Computed values

free-standing (001) slab of polar orthorhombic (Pca21) HfO2 with 6 cation layers, polar axis c, 1×2 cell, with 2 × (OH⁻ added on the positive face and H⁺ added on the negative face), doped with 2 In for Hf and 1 O vacancy per 52 Å² cell, dopants in the middle layers by PBEsol on r2SCAN+rVV10 geometries (remark: not checked against measurements) => solution energy (taking up bixbyite In2O3 and giving off monoclinic HfO2) 0.123 eV per In